DFT results

crystal, symmetry, case, method, result
Ag2Co5Cu, "P3m1, No. 156", (0001) in-plane biaxial strain of -2.25%, MACE-MPA-0 (machine-learned potential), "energy relative to the unstrained cell 15.21 meV/atom; mean in-plane stress, positive in tension -8.775 GPa"
CrMoO5S, "Pm, No. 6", (001) in-plane biaxial strain of -1.5%, r²SCAN+rVV10, "energy relative to the unstrained cell 2.461 meV/atom; mean in-plane stress, positive in tension -1.600 GPa"
MoS2Se2W, "P3m1, No. 156", (0001) in-plane biaxial strain of -3%, LDA, "energy relative to the unstrained cell 30.09 meV/atom; mean in-plane stress, positive in tension -9.360 GPa"
C5Hf3Zr2, "R-3m, No. 166", under +3.6% shear between [0001] and [1-100], PET-OMat-S (machine-learned potential), energy relative to the unstrained cell 9.081 meV/atom; shear stress 6.425 GPa